DFT results

Formula & Case & Functional & Remark & Result \\
\hline
amorphous HfO$_{2}$ surface with an OH density of 6.7 nm⁻² & reaction O-[C4H12NSi]* + Hf(OiPr)4 → O-Hf(OiPr)3* + [C4H12NSi]OiPr (Hf(OiPr)4 = tetraisopropoxohafnium) at a full inhibitor layer of bis(dimethylamino)dimethylsilane (bound by SiMe2(NMe2)2 + H* → SiC4H12N* + C2H7N; 1.7 per nm²), 1.19 nm² cell, gas at 10 Pa & transition-state theory on rev-vdW-DF2//r2SCAN+rVV10 & not checked against measurements; crowded by its periodic images; one patch of a glass that a learned potential made; with estimated vibrations & log10 of the first-order rate constant for reaction of the adsorbed species, in s⁻¹, at 250 °C -8.8 \\
clean TiN (100) facet & reaction [CH3O]* + Mo(CO)6 → [CH3O]Mo(CO)5* + CO at a full inhibitor layer of trimethoxy(phenyl)silane (bound by SiPh(OMe)3 → SiC8H11O2* + CH3O*; 1.1 per nm²), 1.78 nm² cell, gas at 10 Pa & transition-state theory on r2SCAN+rVV10 & not checked against measurements; an unconfirmed saddle; with estimated vibrations & log10 of the first-order rate constant for reaction of the adsorbed species, in s⁻¹, at 250 °C -2.4 \\
pristine W(110) & reaction MoCl5 → MoCl4* + Cl* at a full inhibitor layer of C6H6 (bound by C6H6 → C6H5* + ½ H2; 2.7 per nm²), 1.48 nm² cell, gas at 10 Pa & transition-state theory on rev-vdW-DF2//r2SCAN+rVV10 & not checked against measurements; each molecule is taken to wait as the bound ion; from a constrained structure, not a true saddle; the adsorbed precursor is ionized, so this holds only at about one per cell; the inhibitors move aside, over an unknown barrier; the rate leaves out the wait in a deeper state, so may be far too fast; the top may be a constrained point on the way into the layer; the top may be too high; with estimated vibrations & log10 of the first-order rate constant for reaction of the adsorbed species, in s⁻¹, at 400 °C 2.0; base-10 logarithm of the per-site forward rate in s⁻¹ at 400 °C, assuming no reverse reaction -1.0 \\
methyl-terminated amorphous SiO$_{2}$ with residual OH (2.8 Si-CH$_{3}$ and 1.4 OH per nm²), a model of SiOCH & reaction O-[C3H9Si]* + Ir(MeCp)(chd) → O-Ir(chd)* + [C3H9Si]MeCp (Ir(MeCp)(chd) = (1,3-cyclohexadiene)(methylcyclopentadienyl)iridium) at a full inhibitor layer of (dimethylamino)trimethylsilane (bound by SiMe3(NMe2) + H* → SiC3H9* + C2H7N; 0.7 per nm²), 1.45 nm² cell, gas at 10 Pa & transition-state theory on ωB97M-V//r2SCAN+rVV10 & not checked against measurements; a higher saddle may lie on the way; one patch of a glass that a learned potential made; the slab may have a lower form; with estimated vibrations & log10 of the first-order rate constant for reaction of the adsorbed species, in s⁻¹, at 250 °C -20.3 \\
Si(110), with one H on each top Si atom & reaction GeCl4 → GeCl3* + Cl* (opening one of the surface's Si-Si bonds), 1.25 nm² cell, gas at 10 Pa & transition-state theory on rev-vdW-DF2//r2SCAN+rVV10 & this method missed its lab check on sticking probabilities; a lower path may exist; a structure isn't fully relaxed; with estimated vibrations & log10 of the first-order rate constant for reaction of the adsorbed species, in s⁻¹, at 250 °C -13.7 \\
amorphous MoO3 with 4.1 OH per nm² (a model of molybdenum's native oxide) & reaction Ru(tmm)(CO)3 → Ru(tmm)(CO)2* + CO (Ru(tmm)(CO)3 = tricarbonyl(trimethylenemethane)ruthenium) at a full inhibitor layer of bis(dimethylamino)dimethylsilane (bound by SiMe2(NMe2)2 + H* → SiC4H12N* + C2H7N; 2.0 per nm²), 1.46 nm² cell, gas at 10 Pa & transition-state theory on HSE06-D3(BJ)//r2SCAN+rVV10 & not checked against measurements; a structure isn't fully relaxed; from a constrained structure, not a true saddle; one patch of a glass that a learned potential made; with estimated vibrations & log10 of the first-order rate constant for reaction of the adsorbed species, in s⁻¹, at 250 °C -6.6 \\
amorphous Al$_{2}$O$_{3}$ surface with an OH density of 7.2 nm⁻² & reaction O-[C3H9Si]* + WOCl4 → O-WOCl3* + [C3H9Si]Cl at a full inhibitor layer of (dimethylamino)trimethylsilane (bound by SiMe3(NMe2) + H* → SiC3H9* + C2H7N; 2.7 per nm²), less one molecule per cell,, 1.11 nm² cell, gas at 10 Pa & transition-state theory on ωB97M-V//r2SCAN+rVV10 & not checked against measurements; one patch of a glass that a learned potential made; the slab has a lower form; with estimated vibrations & log10 of the first-order rate constant for reaction of the adsorbed species, in s⁻¹, at 400 °C 2.7 \\
amorphous WO$_{3}$ with 4.1 OH/nm² (model of the native oxide on W) & reaction C6H11* + H2 → C6H12 + H* at a full inhibitor layer of 3-hexyne (bound by hexyne + H* → C6H11*; 2.7 per nm²), 1.46 nm² cell, gas at 10 Pa & transition-state theory on rev-vdW-DF2//r2SCAN+rVV10 & r2SCAN+rVV10 missed its lab check on layers' densities and losses; an approximate top, which may be no true saddle; one patch of a glass that a learned potential made; with estimated vibrations & log10 of the first-order rate constant for reaction of the adsorbed species, in s⁻¹, at 250 °C -13.4 \\
Si0.5Ge0.5(100), with OH on each dimer's Si and H on its Ge, on alternate sides of the row & reaction O-[C3H9Si]* + Hf(NMe2)4 → O-Hf(NMe2)3* + [C3H9Si]NMe2 (Hf(NMe2)4 = tetrakis(dimethylamido)hafnium) at a full inhibitor layer of (dimethylamino)trimethylsilane (bound by SiMe3(NMe2) + H* → SiC3H9* + C2H7N; 3.3 per nm²), less one molecule per cell,, 1.22 nm² cell, gas at 10 Pa & transition-state theory on rev-vdW-DF2//r2SCAN+rVV10 & not checked against measurements; from a constrained structure, not a true saddle; one random arrangement of the alloy; with estimated vibrations & log10 of the first-order rate constant for reaction of the adsorbed species, in s⁻¹, at 250 °C -14.5 \\
bare c-TaN(100) (distorted) & reaction BuSH → SH* + C4H9* (BuSH = butanethiol), 1.54 nm² cell, gas at 10 Pa & transition-state theory on optB88-vdW//r2SCAN+rVV10 & r2SCAN+rVV10 missed its lab check on sticking probabilities; a structure isn't fully relaxed; its electronic state is in doubt; the ideal slab's distortion is peculiar to this cell; with estimated vibrations & log10 of the first-order rate constant for reaction of the adsorbed species, in s⁻¹, at 250 °C 5.4 \\
hydroxylated hexagonal La2O3(0001), with 10.0 OH per nm² & reaction O-H* + Ru(EtCp)2 → O-Ru(EtCp)* + EtCpH (Ru(EtCp)2 = bis(ethylcyclopentadienyl)ruthenium) at a full inhibitor layer of aniline (bound by aniline + OH* → C6H6N* + H2O; 3.3 per nm²), 1.20 nm² cell, gas at 10 Pa & transition-state theory on optB88-vdW//r2SCAN+rVV10 & not checked against measurements; from a constrained structure, not a true saddle; the slab has a lower form; the surface has many forms, and lower ones may exist; with estimated vibrations & log10 of the first-order rate constant for reaction of the adsorbed species, in s⁻¹, at 250 °C -40.0 \\
pristine Mo(110) & reaction Si(NCO)4 → Si(NCO)3* + NCO* at a full inhibitor layer of butanethiol (bound by BuSH → C4H9S* + ½ H2; 5.9 per nm²), 1.54 nm² cell, gas at 10 Pa & transition-state theory on optB88-vdW//r2SCAN+rVV10 & not checked against measurements; from a constrained structure, not a true saddle; its electronic state is in doubt; the inhibitors move aside, over an unknown barrier; the top may be a constrained point on the way into the layer; with estimated vibrations & log10 of the first-order rate constant for reaction of the adsorbed species, in s⁻¹, at 250 °C -22.4 \\
w-CoO(0001) with a bridging OH density of 5.7 × 10¹⁴ cm⁻² (Co native oxide model) & reaction [C6H6N]* + Ru(tmm)(CO)3 → [C6H6N]Ru(tmm)(CO)2* + CO (Ru(tmm)(CO)3 = tricarbonyl(trimethylenemethane)ruthenium) at a full inhibitor layer of aniline (bound by aniline + OH* → C6H6N* + H2O; 3.6 per nm²), less one molecule per cell,, 1.40 nm² cell, gas at 10 Pa & transition-state theory on HSE06-D3(BJ)//r2SCAN+rVV10 & not checked against measurements; a higher saddle may lie on the way; from a constrained structure, not a true saddle; the constraint may raise the top; with estimated vibrations & log10 of the first-order rate constant for reaction of the adsorbed species, in s⁻¹, at 250 °C -24.3 \\
pristine Cu(111) & reaction HfCl4 → HfCl3* + Cl* at a full inhibitor layer of phenol (bound by phenol → C6H5O* + ½ H2; 4.7 per nm²), less one molecule per cell,, 1.48 nm² cell, gas at 10 Pa & transition-state theory on optB88-vdW//r2SCAN+rVV10 & not checked against measurements; from a constrained structure, not a true saddle; the inhibitors move aside, over an unknown barrier; with estimated vibrations & log10 of the first-order rate constant for reaction of the adsorbed species, in s⁻¹, at 250 °C 6.2 \\
pristine Co(0001) & reaction [C4H7O]* + Hf(NMe2)4 → NMe2* + [C4H7O]Hf(NMe2)3* (Hf(NMe2)4 = tetrakis(dimethylamido)hafnium) at a full inhibitor layer of butanal (bound by butanal → C4H7O* + ½ H2; 6.1 per nm²), 1.47 nm² cell, gas at 10 Pa & transition-state theory on rev-vdW-DF2//r2SCAN+rVV10 & not checked against measurements; from a constrained structure, not a true saddle; with estimated vibrations & log10 of the first-order rate constant for reaction of the adsorbed species, in s⁻¹, at 250 °C -59.7 \\
amorphous TiO2 with 4.1 OH per nm², carrying the product of O-H* + Ru(chd)(CO)3 → O-Ru(CO)3(chd·H)* & reaction Ru(CO)3(chd·H)* + H2 → RuH(CO)3(chd·H)* + H* (with that H on an atom that held the fragment), 1.46 nm² cell, gas at 10 Pa & transition-state theory on optB88-vdW//r2SCAN+rVV10 & not checked against measurements; one patch of a glass that a learned potential made; the saddle may be that of another motion; with estimated vibrations & log10 of the first-order rate constant for reaction of the adsorbed species, in s⁻¹, at 250 °C 0.4 \\
pristine Ru(0001) & reaction [C2H5O]* + HfCl4 → Cl* + [C2H5O]HfCl3 at a full inhibitor layer of ethanol (bound by EtOH → C2H5O* + ½ H2; 5.7 per nm²), 1.57 nm² cell, gas at 10 Pa & transition-state theory on r2SCAN+rVV10 & not checked against measurements; a lower path may exist; from a constrained structure, not a true saddle; the top may be a constrained point on the way into the layer; with estimated vibrations & log10 of the first-order rate constant for reaction of the adsorbed species, in s⁻¹, at 250 °C 9.7 \\
amorphous Si$_{3}$N$_{4}$ with surface densities of 4.3 NH$_{2}$ and 4.3 NH per nm² & reaction [C7H5O2]* + MoO2Cl2 → Cl* + [C7H5O2]MoO2Cl at a full inhibitor layer of benzoic acid (bound by PhCOOH + NH2* → C7H5O2* + NH3; 4.3 per nm²), less one molecule per cell,, 1.16 nm² cell, gas at 10 Pa & transition-state theory on HSE06-D3(BJ)//r2SCAN+rVV10 & not checked against measurements; an unconfirmed saddle; its edge-sharing tetrahedra may be unusually reactive; one patch of a glass that a learned potential made; the slab has a lower form; with estimated vibrations & log10 of the first-order rate constant for reaction of the adsorbed species, in s⁻¹, at 400 °C -2.2 \\
clean NiAl (110) facet & reaction MoOCl4 → MoOCl3* + Cl*, 0.92 nm² cell, gas at 10 Pa & transition-state theory on rev-vdW-DF2//r2SCAN+rVV10 & this method missed its lab check on sticking probabilities & log10 of the first-order rate constant for reaction of the adsorbed species, in s⁻¹, at 250 °C 12.1 \\